First-principles data

a (100)-oriented monoclinic IrCoSi$_2$ surface (space group P2$_1$, no. 4) (9.2 Å film) was studied in DFT (PBE), where its γ$_{surf}$ equals 2.12 J/m². a (001)-oriented B1 cadmium monosulfide surface (10.8 Å film) was studied in DFT (PBE) (remark: doubtful: it includes the strain energy of another functional's geometry), where its γ$_{surf}$ equals 0.18 J/m². Within PET-OMAD-S (machine-learned potential), a (11-20)-oriented rhombohedral Au$_2$In$_3$Sn surface (space group R3m, no. 160) (7.0 Å film) is found to have a γ$_{surf}$ of 0.64 J/m². a (010)-oriented orthorhombic TaNbW$_2$O$_8$ surface (space group Cmm2, no. 35) (10.5 Å film) was studied in DFT (PBE) (remark: doubtful: it includes the strain energy of another functional's geometry), where its γ$_{surf}$ equals 1.38 J/m². Within DFT (PBEsol), a (11-20)-oriented trigonal AlGaAs$_2$ surface (space group P3m1, no. 156) (8.0 Å film) is found to have a γ$_{surf}$ of 0.67 J/m². a (10-10)-oriented trigonal potassium aluminium molybdate surface (space group P-3m1, no. 164) (4.9 Å film) was studied in DFT (PBE), where its γ$_{surf}$ equals 1.92 J/m². Within DFT (PBEsol), a (010)-oriented orthorhombic CoCuAl$_2$ surface (space group Pmn2$_1$, no. 31) (9.4 Å film) is found to have a γ$_{surf}$ of 1.74 J/m². Within DFT (PBE), a (010)-oriented orthorhombic indium monobromide surface (space group Cmcm, no. 63) (12.1 Å film) is found to have a γ$_{surf}$ of 0.05 J/m². Within DFT (PBEsol), the (001) surface of γ-SnF2 (space group P41212) (10.3 Å film) is found to have a γ$_{surf}$ of 0.18 J/m². Within PET-OMat-S (machine-learned potential), a (101)-oriented tetragonal LaCo$_2$As$_2$ surface (space group I4/mmm, no. 139) (11.4 Å film) is found to have a γ$_{surf}$ of 0.92 J/m². Within DFT-LDA, a (001)-oriented tetragonal barium dioxide surface (10.4 Å film) (remark: doubtful: it includes the strain energy of another functional's geometry) is found to have a γ$_{surf}$ of 0.44 J/m². a (10-10)-oriented gallium mononitride surface (13.9 Å film) was studied in MACE-MPA-0 (machine-learned potential), where its γ$_{surf}$ equals 1.50 J/m². a (001)-oriented tetragonal Fe$_2$Co$_3$ surface (space group I4/mmm, no. 139) (14.2 Å film) was studied in PW91 (remark: doubtful: it includes the strain energy of another functional's geometry), where its γ$_{surf}$ equals 2.63 J/m². Within DFT (PBEsol), a (110)-oriented cubic RuRhGa$_2$ surface (space group Fm-3m, no. 225) (8.5 Å film) is found to have a γ$_{surf}$ of 1.93 J/m². a (11-20)-oriented CuPt-type InGaAs$_2$ surface (4.2 Å film) was studied in DFT (PBE) (remark: doubtful: it includes the strain energy of another functional's geometry), where its γ$_{surf}$ equals 0.38 J/m². The (110) surface of WMoN (space group P2/m) (4.9 Å film) was studied in DFT (PBE), where its γ$_{surf}$ equals 1.68 J/m².